Computed values

DFT (r2SCAN) run on ScMnFe4 (space group F-43m), neutral Fe-on-Mn antisite, 24-atom cell, from the pure elements finished: formation energy = -0.07 eV
PBE0 run on BeZn3Te4 (beryllium zinc telluride) (space group #115) finished: calculated largest energy gap near the Fermi level = 3.268 eV, calculated HOMO-LUMO gap = 3.268 eV
hybrid DFT (HSE06) run on simple cubic Po(311) slab, 5.0 Å thick film finished: WF = 4.95 eV
DFT-PBEsol run on La4Zn2In (space group R-3m) finished: DOS within ~0.2 eV of EF = 1.042 states/eV per atom, elastic constant C11 = 53.00 GPa, elastic constant C12 = 52.27 GPa, elastic constant C13 = 17.00 GPa, elastic constant C33 = 86.63 GPa, elastic constant C44 = 7.48 GPa
SOGGA run on AgTeI (space group C2/m), (010) surface, 4.2 Å film finished: electron affinity χ = 4.85 eV
HSEsol run on intermetallic Ta15W (space group #221) finished: DOS within ~0.4 eV of EF = 1.017 states/eV per atom
DFT (r2SCAN) run on intermetallic MoRu2Ni(100) slab (space group #44), 6.8 Å thick film finished: WF = 4.39 eV
MS1 run on Cd5ZnS3Se3 (space group R3), neutral Cd vacancy (site 1 of 3), 24-atom cell (remark: doubtful: the moment doesn't fit the electron count, so bands are partly filled on this k-mesh) finished: calculated largest energy gap near the Fermi level = 0.946 eV, calculated HOMO-LUMO gap = 0.000 eV